DFT results

crystal & system & theory & remark & net Bader charge of the core-ionized hafnium atom, core-hole charge included [e] \\
\hline
monoclinic HfO$_2$(001) after amination, with bridge-bonded NH$_2$ at 3.8 nm⁻² and bridge-bonded OH at 3.8 nm⁻² & surface Hf atom (bonded to 5 O, and to O of the adsorbate; 1.4 Å below the adsorbate-free surface's top heavy atom) beside reacted CoCp(CO)2 (turned into C7H7CoNO2 (with NH2 from the slab, on Hf)), adsorbate coverage of 0.95 per nm² & r2SCAN on r2SCAN+rVV10 geometries & the surface is metastable, as it has a lower form; other products may be lower; less sure, as electrons probably drifted into a level that the hole pulls down & 2.72 \\